compound	space group	system	functional	remark	result
the gas-phase ligand exchange WH3Br2 + SiH4 → WH4Br + SiH3Br	-	-	r2SCAN-D4//ωB97X-D3(BJ)	not checked against measurements; strong spin-orbit coupling is left out	reaction enthalpy at 298 K 77.6 kJ/mol
α-cristobalite SiO2(101) with 4.9 single silanols per nm²	-	band of the Si-O stretch of OH bonded to Si (mixed with the bend of OH bonded to Si; motion of the slab's own bonds; the higher in wavenumber of 2 such; 2 modes per cell) at the reacting site after the step O-SiMe3* + AlMe2(OiPr) → O-AlMe(OiPr)* + SiMe4 (earlier: SiMe3(NMe2) binds at O-H and loses NMe2 as HNMe2), 1.6 nm² cell	DFT-PBEsol	the product may have lower forms	mean length of the stretching bonds 1.617 Å
Si3N4/GaN(1-100) interface with a nearby nitrogen vacancy	-	a-Si3N4 side, 2.5 Å from interface 2, site with 3 Si nearest neighbors	HISS	one site in one model; a metastable level in HSE06; not converged with the cell's size; the same calculation in HSE06 missed its lab check	transition level above valence band of GaN (+3/+2) 2.01 eV
alpha-quartz GeO2	-	Cd on the Ge site (Cd_Ge)	DD-RSH-CAM	-	distance from the Cd atom to its nearest neighbour, O (charge 0) 2.00 Å; displacement of the Cd atom from the lattice site (charge 0) 0.51 Å; distance from the Cd atom to its nearest neighbour, O (charge -1) 2.04 Å; displacement of the Cd atom from the lattice site (charge -1) 0.55 Å; distance from the Cd atom to its nearest neighbour, O (charge -2) 2.10 Å; displacement of the Cd atom from the lattice site (charge -2) 0.24 Å
hydrogenated amorphous silicon (a-Si:H) containing 10% hydrogen (H12Si108 supercell)	-	reaction Si-Si + HCl → Si-Cl + H-Si of one molecule with one Si-Si bond, at one 2.43 Å bond picked for a low product, with the attacked Si bonded to 4 Si, and the leaving Si to 4 Si at angles of 62°, 91° and 119° to the bond	PBE0-D3(BJ) on r2SCAN+rVV10 geometries	a learned potential made the glass	theoretical gap of the cell at Γ (before the molecule comes) 2.23 eV
Si–N bond cleavage by aqueous OH⁻ in the silicon nitride cluster model Si(NH2)3-NH2	-	6 additional explicit H₂O, etchant at 1 mol L⁻¹, associative reaction path	ωB97M-V/C-PCM//B3LYP-D4	this method missed its lab check; ωB97M-V's Si-N barriers are far below those from measured etch rates	Gibbs energy barrier at 25 °C (largest rise from the reactants or any minimum reached first) 71.0 kJ/mol; log10 of the Eyring rate per bond in s⁻¹ (25 °C, 1 mol/L of etchant) 0.3
Al(111) (clean surface)	-	ordered monolayer of the sulfonic acid C8H18O3S (R-SO3H → RSO3* + ½ H2, R = octyl), surface density 3.63 molecules per nm², 1 in each cell	rev-vdW-DF2	this kind of calculation missed its lab check; such tilts were far too large	tilt of the tails from the surface normal 44 degrees
amorphous In-Ga-Zn-O (In:Ga:Zn = 3:1:2)	-	O atom (bonded to 1 In, 1 Ga and 1 Zn; 3.45 Å from the defect) at an O vacancy holding one H (charge -1; as H on metal; the missing O was bonded to 1 In and 2 Zn; nearest metals Zn at 1.8 Å, Zn at 2.0 Å, In at 2.1 Å, In at 3.3 Å and Ga at 3.4 Å)	LAK on r2SCAN geometries	such values missed their lab check; a learned potential made the glass; it may ionize in a larger cell; metals trap two of the electrons, and in HSE06 such forms are almost never as stable as charge +1	quadrupole coupling C_Q of ¹⁷O 4.06 MHz
monoclinic HfO2	No. 14	Ca–N complex (Ca_Hf–N_O), charge 0, spin 1/2, on the O site with 3 Hf at a mean 2.08 Å, about C1 symmetry, nucleus: Ca with 6 O at 2.18 to 2.38 Å and 1 N at 2.43 Å, part of the defect, 2.43 Å from the atom with the most spin	r2SCAN on HSE06 geometries	the isotropic part lacks core polarization	isotropic ⁴³Ca hyperfine coupling a -1.08 MHz; axial ⁴³Ca hyperfine coupling b (A∥ = a + 2b) -1.74 MHz
wurtzite AlN with hafnium substituted on 6.25% of cation sites and a compensating cation-vacancy concentration of 2.08% of cation sites	-	film orientation (0001), biaxial strain 0%, one Al44Hf3N48 SQS, switching path: uniform, via layered hexagonal	DFT-r2SCAN	not checked against measurements	switching barrier 358.3 meV per formula unit; energy of the reversed state relative to the start, with the dopants left in place 2.5 meV per formula unit; spontaneous polarization (half the charge switched along c) 128.2 μC/cm²
diamond cubic Si	No. 227	Ga–Zn complex (Ga_Si–Zn_Si), μ_tot(q = 0) = 1 μB, μ_tot(q = -1) = 0 μB	HISS + one-dimensional multiphonon theory with HSE06 coupling	the carrier changes its orbital on the way; from an extrapolated curve; other routes probably dominate; such values missed their lab check badly, and real capture can be far faster	direct multiphonon capture cross-section at 300 K (hole capture at charge -1) 7e-14 cm²
reaction Ru(cymene)(chd)* → Ru(cyclo[CH2CHCHCHCHCH])(cymene)* + H* on Ru(10-15) precovered with 11.8 H per nm²	-	1.69 nm² cell, chd: 1,3-cyclohexadiene, cymene: p-cymene	harmonic transition-state theory on RPBE//rev-vdW-DF2	no saddle, as the path falls straight to the products; may be too fast, as any rise to the separated fragments isn't counted	log10 of the reaction probability per collision from the gas (300 °C, if the layer doesn't block it) -11.9
IrSi	No. 62	Hf on the Si site (Hf_Si), element-rich limits at μ_i = μ_i(pure element) or where a vacancy formation energy reaches zero, other compounds neglected	PBEsol on r2SCAN geometries	not checked against measurements	solution energy (Ir-rich, Hf from bulk Hf) -0.57 eV; solution energy (Si-rich, Hf from bulk Hf) 0.89 eV
pristine RuAl(110)	-	surface Al atom (bonded to 6 Ru and 3 Al, and to Co of the adsorbate; level with the adsorbate-free surface's top heavy atom; one of 2 alike) beside intact adsorbed CoCp2, surface coverage 1.00 nm⁻²	r2SCAN ΔSCF on r2SCAN+rVV10 geometries	its lab check passed, but had no case like this; partly dissociated, with a bond stretched by over 18%; may be in another magnetic state; at best metastable, as a reacted form is lower	core-level Al 2p3/2 binding-energy shift (relative to the substrate's own line) 0.02 eV; initial-state part of the Al 2p3/2 shift (relative to the substrate's own line) 0.18 eV; final-state (screening) part of the Al 2p3/2 shift (relative to the substrate's own line) -0.16 eV
(0001) face of beta-Si3N4 bearing 6.0 fluorine atoms and 6.0 NH per square nanometer	-	etch step (*N)2SiF2 + Cl(g) → (*N)SiClF2 + *N• (Cl• breaking the Si-N back bond, from the Si side; once the site has reacted with 1 HF; the site also has a dative bond to *NH2), in-plane supercell area: 1.50 nm2	HSE06-D3(BJ)//r2SCAN+rVV10 with a CCSD(T) cluster correction	this method missed its lab check on barriers; any barrier to the etchant's arrival is left out; semilocal DFT tends to lower or remove radicals' barriers; the gas has taken charge in one state, which semilocal DFT tends to put too low; the saddle covers only a later part of the step; the saddle may be that of another motion	activation barrier (from the adsorbed state) 0.23 eV; overall barrier (largest rise from any state to a later one) 0.28 eV
the aqueous equilibrium [Mo(H2O)6]³⁺ + C3H2O4²⁻ ⇌ [Mo(C3H2O4)(H2O)4]⁺ + 2 H2O	-	ligand, in any protonation state: malonate	PBE0-D3(BJ)/SMD//B3LYP-D4 with 12 explicit outer waters	the same calculation in ωB97M-V/SMD missed its lab check; the method's mean absolute error on like measurements is 3.3 log units	log10 of the binding constant at 25 °C 17.7
zinc-blende SiC	-	Au on the Si site (Au_Si), 3C polytype, charge -2, spin 1/2, about Cs symmetry, nucleus: Au with 4 C at 2.14 to 2.15 Å, part of the defect, 2.14 Å from the atom with the most spin	DFT-HSE06	transition-metal guests' couplings missed their lab check; the orbital term is left out, and may be large	principal ¹⁹⁷Au hyperfine value (smallest in size) -24.4 MHz; principal ¹⁹⁷Au hyperfine value (middle in size) -82.8 MHz; principal ¹⁹⁷Au hyperfine value (largest in size) -91.4 MHz; core-polarization part of the isotropic ¹⁹⁷Au hyperfine coupling -23.2 MHz
the reaction SiH3CH3* → CH3* + SiH3* on Co/Si-terminated CoSi(100) precovered with 1.3 iPr-amd per nm²	-	1.56 nm² cell, iPr-amd: N,N'-diisopropylacetamidinate	optB88-vdW//rev-vdW-DF2	not checked against measurements; it may split as it lands	reaction energy (each species adsorbed separately) -0.09 eV
diffusion of the pair of substitutional P and a vacancy on Ni sites along the Σ5 (210)[001] symmetric tilt grain boundary in CsCl-type NiAl	-	-	DFT-PBEsol	not checked against measurements; the defect's lowest form includes an antisite, and might come apart; a path might leave an antisite behind; a lower path may exist	migration barrier (along [001]) 1.11 eV; migration barrier (along [1-20]) 2.29 eV; migration barrier in the easiest direction minus the bulk's -0.84 eV; migration barrier in the easiest direction minus the bulk's, plus the segregation energy -2.42 eV
pristine (101) facet of anatase TiO2	-	O atom (bonded to H and C; donating an H bond to O) of intact adsorbed CF3COOH, surface coverage 0.86 nm⁻²	PBEsol ΔSCF on r2SCAN+rVV10 geometries	not checked against measurements	core-level O 1s binding-energy shift (relative to O bonded to H and C in gaseous CF3COOH) -2.32 eV
TiSi2	No. 180	C40 structure, uniaxial tension along [10-10], all other stress components relaxed	DFT-r2SCAN	-	true tensile stress (at 1% tensile strain) 3.12 GPa; true tensile stress (at 2.5% tensile strain) 7.34 GPa; true tensile stress (at 5% tensile strain) 13.3 GPa; true tensile stress (at 7.5% tensile strain) 17.8 GPa; true tensile stress (at 10% tensile strain) 21.0 GPa; true tensile stress (at 12.5% tensile strain) 22.8 GPa
Ni3Al	No. 221	Cl_i migration	PBEsol + harmonic transition-state theory on rescaled r2SCAN geometries and vibrations	not checked against measurements; run without spin, though r2SCAN would give the crystal moments; the small cell strains the interstitial, raising its energy; the small cell strains the saddle, raising its energy; most of the impurity would be trapped at vacancies, so a measured diffusivity would be lower	log10 of the diffusivity in m²/s (100 °C) -24.5; log10 of the diffusivity in m²/s (400 °C) -16.4; log10 of the diffusivity in m²/s (800 °C) -12.7; log10 of the diffusion prefactor D0 in m²/s (400 °C) -6.4
bare Mo(110)	-	ordered monolayer of the phosphonic acid C11H26NO3P (R-PO(OH)2 → RPO3H* + ½ H2, R = 11-aminoundecyl), 3.58 molecules per nm², 1 per cell	BEEF-vdW on rev-vdW-DF2 geometries	this kind of calculation missed its lab check; such changes were mostly too negative	change in work function on coating -1.76 eV
amorphous In-Ga-Zn oxide (In:Ga:Zn = 1:3:2)	-	nearest metal to an H on metal at an O vacancy holding one H (charge -1; with two electrons trapped on metals)	LAK on r2SCAN geometries	such values missed their lab check; a learned potential made the glass; some sites may ionize in a larger cell; some sites aren't minima in HSE06; some sites include a lasting rearrangement of the glass; most sites are probably less stable than at charge +1	size of the quadrupole coupling C_Q of ⁶⁷Zn (mean over 9 sites where that is Zn) 26.3 MHz; size of the quadrupole coupling C_Q of ⁶⁷Zn (lowest of 9 sites where that is Zn) 11.7 MHz; size of the quadrupole coupling C_Q of ⁶⁷Zn (highest of 9 sites where that is Zn) 40.0 MHz; scatter (1σ) of the size of the quadrupole coupling C_Q of ⁶⁷Zn (over 9 sites where that is Zn) 7.9 MHz
cubic BN	-	N self-interstitial (N_i), μ_tot(q = 0) = 1 μB, μ_tot(q = -1) = 0 μB	HISS	such values missed their lab check	emission width at 0 K (electron capture at charge 0) 0.73 eV; emission width at 0 K (hole capture at charge -1) 0.57 eV
InGaZnO4	P2/m	W on In's site next to a vacancy of Zn, with its cations ordered, on the In site with 6 O neighbours at a mean 2.19 Å, net spin 0 μB at charge +1 and 1 μB at charge 0	DFT-r2SCAN	one charge would lose its carrier to a band; this method missed its lab check	transition level above valence band (+1/0) 1.98 eV; transition level below conduction band (+1/0) -0.19 eV
Al on Ga's site with added H near the interface of amorphous SiO2 on β-Ga2O3(-201)	-	2.5 Å into the β-Ga2O3 from interface 1	HISS	one site in one model; shallow levels aren't counted; its depth differs with its charge	stable charge with the Fermi level at the VBM of β-Ga2O3 3 e; stable charge with the Fermi level at the CBM of β-Ga2O3 1 e
wurtzite GaN with 16.7% Be and 16.7% Hf on the cation sublattice	-	relaxed lattice parameters and positions (zero stress), one Ga32Be8Hf8N48 SQS, no configurational averaging	r2SCAN+rVV10	-	volume per cation site 22.50 Å³; c/a ratio 1.586; mean internal parameter u 0.3834
AlAs:Ge (F-43m, N_Ge = 6.8×10²⁰ cm⁻³, 3.12% of As sites)	-	periodically doped with neutral impurities, r2SCAN cell parameters from before doping, excluding SOC	LAK on r2SCAN geometries	not checked against measurements	shift of the valence band edge on doping (aligned at the host's cores) 0.199 eV; spectral weight kept by the valence band edge 79 %; share of the valence band edge on Ge 16 %; spin splitting of the valence band edge (minority minus majority) 0.014 eV; shift of the conduction band edge on doping (aligned at the host's cores) 0.042 eV; spectral weight kept by the conduction band edge 99 %
amorphous In-Ga oxide (In:Ga = 1:2)	-	O atom (neighbours Ga at 1.81 Å (which has 4 O), Ga at 1.95 Å (5 O), In at 2.22 Å (6 O); 2.66 Å from the defect) at an O vacancy (charge 0; the missing O was bonded to 1 In and 3 Ga; nearest metals Ga at 1.6 Å, Ga at 1.7 Å, Ga at 2.3 Å, In at 2.7 Å and Ga at 3.2 Å), 1 eV broadening, energy scale calibrated to ZnO's measured peak	LAK with a full core hole on r2SCAN geometries	such values missed their lab check; a learned potential made the glass	onset of the O K-edge absorption (where the cross-section reaches 0.25 Mb) 531.84 eV; centroid of the O K-edge absorption (over 528 to 548 eV) 538.67 eV; peak energy of the O K-edge absorption (1st of 4 peaks) 534.4 eV; peak energy of the O K-edge absorption (2nd of 4 peaks) 536.2 eV; peak energy of the O K-edge absorption (3rd of 4 peaks) 539.0 eV; peak energy of the O K-edge absorption (4th of 4 peaks) 543.4 eV
adsorbate-free cubic-phase TaN(100) with structural distortion	-	surface N atom (bonded to 4 Ta, and to Zr of the adsorbate; 0.3 Å above the adsorbate-free surface's top heavy atom) beside intact adsorbed ZrCp(NMe2)3, surface coverage 0.65 nm⁻²	r2SCAN+rVV10	the thin slab distorts; the surface is metastable, as it has a lower form	shortest bond length N-Ta 2.11 Å; longest bond length N-Ta 2.39 Å; bond length N-Zr (to the adsorbate) 2.11 Å
amorphous In-Ga-Zn-O (In:Ga:Zn = 2:1:3)	-	O atom (neighbours Zn at 1.91 Å (which has 4 O), In at 2.06 Å (5 O), In at 2.14 Å (4 O); 3.15 Å from the defect) at an O vacancy (charge 0; the missing O was bonded to 1 In and 3 Zn; nearest metals In at 1.4 Å, Zn at 1.9 Å, Zn at 2.0 Å, Zn at 2.2 Å and Zn at 3.2 Å), spectral broadening 1 eV, measured ZnO peak used as the energy calibration standard	r2SCAN with a full core hole	not checked against measurements; a learned potential made the glass	peak cross-section of the O K-edge absorption (1st of 4 peaks) 0.90 Mb; peak cross-section of the O K-edge absorption (2nd of 4 peaks) 0.76 Mb; peak cross-section of the O K-edge absorption (3rd of 4 peaks) 0.48 Mb; peak cross-section of the O K-edge absorption (4th of 4 peaks) 0.46 Mb